Calculated properties

Sr2ZnO2Br2 (space group C2/m), -1% equibiaxial strain in (100) | MACE-MPA-0 (machine-learned potential) | E(ε) − E(0): 0.943 meV/atom | mean in-plane stress (negative in compression): -0.689 GPa
BaTe (space group Pm-3m) | PBEsol (remark: without LO-TO splitting) | highest-frequency Γ mode without LO–TO splitting: 72 cm^-1
silver manganese lead sulfide Ag2MnPbS4 (space group I-42m) | PBEsol | total magnetic moment per atom: 0.38 μB/atom
BeS (space group P42/mnm) | r2SCAN0 | calculated energy gap: 5.26 eV; vs lab value: BeS (F-43m): band gap 5.5 eV
silver mercury gallium telluride AgHg2GaTe4 (space group I-42m), -2.4% equibiaxial strain in (001) | r2SCAN+D3(BJ)-ATM+SOC | E(ε) − E(0): 5.122 meV/atom | mean in-plane stress (negative in compression): -1.086 GPa
palladium ruthenium silicide Pd3RuSi8 (space group Pm-3m) | SevenNet-0 (machine-learned potential) | softest optical mode frequency at q = 0 (negative if unstable): -30.08 cm^-1
osmium arsenide Os3As2 (space group P-3m1) | optB88-vdW | bulk modulus K: 211 GPa
BaHfN2 (space group I-42d) | r²SCAN | V/N: 19.1 Å³ per atom